Computed values

In2Si2O7 in P21/c | DD-RSH-CAM with spin-orbit coupling | computed minimum direct energy gap less the fundamental gap with the dielectric-dependent range-separated hybrid DD-RSH-CAM 0.19 eV